DFT results

Within DFT (PBEsol), B7AlN8 (P3m1) is found to have a wavenumber of the lowest-lying optical phonon at the Brillouin zone centre (negative if imaginary) of 126.8 cm⁻¹, a lattice thermal conductivity (κ$_{xx}$ + κ$_{yy}$ + κ$_{zz}$)/3 at room temperature of 260.1 W/(m K), a κ$_{lat}$ ⊥ c at room temperature of 336.8 W/(m K), a c-axis phonon thermal conductivity κ$_{ph}$ at room temperature of 106.8 W/(m K) and an average κ$_{L}$ at room temperature (isotopically pure) of 343.8 W/(m K).

Ca$_{2}$GeSe$_{4}$ (No. 40) was studied in optB88-vdW (remark: doubtful: it includes the strain energy of another functional's geometry), where its formation energy from the elements equals -1.28 eV atom⁻¹.

Ti2RuPtGa2 (P-6m2) was studied in r2SCAN+SOC, where its calculated energy gap equals 0.00 eV.

TiNi2Cu (I-4m2) was studied in HSE06 hybrid DFT (remark: doubtful: it includes the strain energy of another functional's geometry), where its formation energy from the elements equals -0.29 eV atom⁻¹.

Within optPBE-vdW, CsBeCl$_{3}$ (No. 12) is found to have a formation energy from the elements of -1.97 eV atom⁻¹.

ZnAl2SeTe3 (P1) was studied in r2SCAN meta-GGA (remark: without LO-TO splitting), where its highest phonon wavenumber at q = 0 (without LO–TO splitting) equals 346 cm⁻¹.

Within r2SCAN meta-GGA, MnIrTe (No. 216) is found to have a magnetization M of 1.35 μ_B/atom.

Within BEEF-vdW, MoNi3Al2 (P4/mmm) is found to have a formation energy from the elements of -0.42 eV atom⁻¹.

Within r2SCAN+D3(BJ), Na2HOCl (P21/m) is found to have a mean high-frequency relative permittivity of 2.374 and a long-wavelength index of refraction (isotropic average) of 1.541.

Within HSE06 hybrid DFT, PdS2F (C2221) is found to have a wavenumber of the lowest-lying optical phonon at the Brillouin zone centre (negative if imaginary) of 105.8 cm⁻¹.

Cs2TlGaSe6 (Cm) was studied in DFT (PBEsol), where its atomic volume equals 32.2 Å^3/atom.

Hf3Nb3Au2 (R32) was studied in r2SCAN+rVV10, where its atomic volume equals 18.7 Å^3/atom.

Within G0W0+BSE, LiNbO3-type ZnGeO3 (R3c) is found to have a 589 nm refractive index with excitonic contributions included of 2.035.

Within PET-MAD-S 1.6 (machine-learned potential), NbWHfC$_{3}$ (No. 156) is found to have a bulk modulus of 199 GPa.

LiTlInNbTe$_{4}$ (No. 23) was studied in DFT (PBEsol), where its directional harmonic mean hole mass ⟨1/m$_{h}$*⟩⁻¹ equals 0.501 m0.

ordered Cd$_{0.25}$Hg$_{0.75}$S$_{0.25}$Se$_{0.25}$Te$_{0.5}$ (No. 38) was studied in r2SCAN meta-GGA, where its atomic volume equals 31.4 Å^3/atom.

Within MACE-MPA-0 (machine-learned potential), LaLu$_{2}$In (No. 123) is found to have a formation energy from the elements of -0.22 eV atom⁻¹.

Within DFT (PBEsol), ordered Na$_{0.5}$Li$_{0.5}$BeAs (No. 164) is found to have a formation energy from the elements of -0.41 eV atom⁻¹.

Within DFT (PBEsol), MgZn$_{5}$S$_{3}$Se$_{3}$ (No. 156) (biaxially strained by -1.2% in the (0001) plane) is found to have an atomic volume of 21.0 Å^3/atom.

Within PET-OMAD-S (machine-learned potential), Rh$_{2}$Ru (No. 71) (remark: without LO-TO splitting) is found to have a highest phonon wavenumber at q = 0 (without LO–TO splitting) of 219 cm⁻¹.

BaSrLaRuO6 (R3) was studied in HSE06 hybrid DFT (remark: not the ground state), where its formation energy from the elements equals -2.44 eV atom⁻¹.

Within DFT (PBEsol), NbIrCoAl (No. 216) (remark: without LO-TO splitting) is found to have a highest phonon wavenumber at q = 0 (without LO–TO splitting) of 300 cm⁻¹.

Within LDA (VWN), Au3Rh (Pm-3m) is found to have an average electron speed at the Fermi level of 3.576 10⁵ m/s.

Mn4PtNi (Cmmm) was studied in r2SCAN meta-GGA (remark: doubtful: it relaxed to a cell whose proportions differ from the given one's by over 8%), where its wavenumber of the lowest-lying optical phonon at the Brillouin zone centre (negative if imaginary) equals 126.1 cm⁻¹.

CoBi (No. 194) (fixed CoSb cell) was studied in DFT-LDA, where its wavenumber of the lowest-lying optical phonon at the Brillouin zone centre (negative if imaginary) equals 137.3 cm⁻¹.

Ir$_{4}$S$_{3}$OCl$_{4}$ (No. 156) was studied in evGW0@r2SCAN, where its calculated energy gap equals 2.29 eV.

Within DFT (PBEsol), Ti$_{2}$TaMo$_{3}$ (No. 10) is found to have a bulk modulus of 206 GPa.

Pb$_{2}$Sn$_{2}$HgSe$_{5}$ (No. 8) (fixed Pb$_{2}$Sn$_{2}$HgS$_{5}$ cell) was studied in r2SCAN meta-GGA (remark: without LO-TO splitting), where its highest phonon wavenumber at q = 0 (without LO–TO splitting) equals 227 cm⁻¹.

ScLa$_{2}$ (No. 139) was studied in r2SCAN meta-GGA (remark: doubtful), where its average electron speed at the Fermi level equals 2.617 10⁵ m/s.

Within r2SCAN+SOC, CaMnS$_{2}$O$_{8}$ (No. 12) is found to have a largest on-site spin moment of 4.600 μ_B and a maximum magnitude of the site-projected orbital moment of 0.000 μ_B.

Within rVV10, TeSe$_{2}$ (No. 12) (+2% [001] uniaxial strain, lateral dimensions fixed) is found to have a strain energy of 2.817 meV atom⁻¹ and an axial stress under uniaxial loading (tensile positive) of 1.544 GPa.

Within HSE06 hybrid DFT, Ti2NbSi2 (P4/mbm) (+3% uniaxial strain along [110]) is found to have a density of states within about 0.2 eV of the Fermi energy of 0.339 states/eV per atom, a strain energy of 12.14 meV atom⁻¹ and an axial stress under uniaxial loading (tensile positive) of 8.345 GPa.